Computed values

Formula; Space group; Case; Functional; Remark; Result
W-Pd compound W4Pd; Fmmm; -; MACE-MPA-0 (machine-learned potential); without LO-TO splitting; highest zone-center phonon 178 cm⁻¹
sodium fluoride (NaF5); I41/amd; -; optB88-vdW; -; volume 13.2 Å³ per atom
TiGeO4; Cm; -; optPBE-vdW; -; calculated band gap 2.46 eV
NpAlGa; P6/mmm; -; HISS; -; magnetic moment 1.37 μB per atom
molybdenum phosphide (Mo2P); I4/mcm; -; PET-OMAD-S (machine-learned potential); -; volume 13.8 Å³ per atom
KPH; P1; under uniaxial strain of -1.5% in the [100] direction; r2SCAN meta-GGA; -; volume 25.1 Å³ per atom
Hf3ZrSe3Te5; P3m1; at 1 GPa; r2SCAN+D3(BJ); -; "lattice constant a 3.865 Å; lattice constant c 25.75 Å; density 7.486 g/cm³; mean distance to the nearest neighbour 2.768 Å; shortest distance from Te to its first shell of neighbours 2.853 Å; longest distance from Te to its first shell of neighbours 2.902 Å"
manganese iron boride (MnFe2B4); Immm; -; MACE-MPA-0 (machine-learned potential); -; "shear modulus (Hill average) 194.4 GPa; Young's modulus (Hill average) 463.5 GPa; Poisson's ratio (Hill average) 0.192; longitudinal speed of sound in a polycrystal 8.676 km/s; transverse speed of sound in a polycrystal 5.355 km/s; elastic Debye temperature 904.8 K"
NbTe2; P63/mmc; +2% biaxial strain in the (0001) plane; HSE06+D3(BJ); -; density of states within about 0.4 eV of the Fermi level 0.561 states/eV per atom
manganese vanadium boride (MnVB6); Cm; -; HSE06 hybrid DFT; -; magnetic moment 0.21 μB per atom
Cu-Cd-Sn compound Cu4CdSn; C2/m; -; r2SCAN meta-GGA; -; formation energy 0.09 eV per atom
gold indium antimonide (Au2In2Sb); P3m1; at 2 GPa; r2SCAN meta-GGA; -; volume 23.8 Å³ per atom
Ir3Ge7-type Mo3Sb7; -; under uniaxial strain of +2% in the [001] direction; PET-OMat-S (machine-learned potential); -; volume 22.7 Å³ per atom
Sc-Pt-Ag compound ScPt6Ag; P4/mmm; (001)-plane biaxial strain: +1.6%, cell clamped out of plane; r2SCAN meta-GGA; -; calculated band gap 0.00 eV
strontium molybdenum tungsten sulfide (SrMoW5S8); P1; at 15 GPa; r2SCAN meta-GGA; -; density of states within about 0.4 eV of the Fermi level 0.415 states/eV per atom
ordered In0.5Ga0.5P; R3m; -; CHGNet 0.3.0 (machine-learned potential); -; volume 23.2 Å³ per atom
RbKAgAs; P21/m; -; HSE06 hybrid DFT; -; formation energy -0.43 eV per atom
Nb-W compound Nb5W4; I4/mmm; biaxially strained by -1% in the (001) plane; LAK; -; density of states within about 0.2 eV of the Fermi level 0.776 states/eV per atom
tantalum niobium palladium selenide (TaNbPdSe6); Cm; -; rev-vdW-DF2; -; density of states within about 0.2 eV of the Fermi level 0.169 states/eV per atom
copper bismuth telluride (Cu3BiTe4); P-43m; -; DFT (PBEsol); -; formation energy -0.02 eV per atom
gadolinium nickel phosphide (GdNi2P2); I4/mmm; -; DFT (PBEsol); -; volume 13.8 Å³ per atom
C4H8N2O2Se; P-1; at 1.5 GPa; rVV10; -; volume 8.9 Å³ per atom
PbHfSiO5; C2/c; -; r2SCAN meta-GGA; doubtful; electron effective mass 1.38 electron masses
C24H12Cl6; P-1; -; rVV10; without LO-TO splitting; highest zone-center phonon 3177 cm⁻¹